rev-vdW-DF2 predicts that C6H5NH2 on clean Ir(111) (molecularly adsorbed at 0.98 per nm²) has a length of the shortest adsorbate-to-surface C-Ir bond of 2.16 Å.